Crystal; System; Theory; Remark; Bader charge q of the aluminum atom [e]; Total Bader charge on the ligands [e]; Outward displacement of the Al atom [Å]; Shortest surface bond of the Al atom [Å]; Number of surface atoms still bonded to the Al atom
defective α-AlF3(01-12) surface with one AlF3 added as an ad-unit; "added Al atom (originally bonded to 5 F) carrying 1 Me2amd (the surface has 1 F fewer; Me2amd = N,N'-dimethylacetamidinate), surface area of 1.92 nm² per cell"; r2SCAN+rVV10; a state may be metastable; 2.60; -0.74; 0.47; 1.74; 2
am-Al2O3 with 7.2 F per nm² of surface; "top Al atom (originally bonded to 2 O and 2 F) carrying 3 Me2amd (the surface has 3 F fewer; Me2amd = N,N'-dimethylacetamidinate), surface area of 1.11 nm² per cell"; r2SCAN+rVV10; "crowded by its periodic images; one patch of a glass that a learned potential made; the surface is metastable, as it has a lower form"; 2.55; -2.49; 1.83; 1.78; 1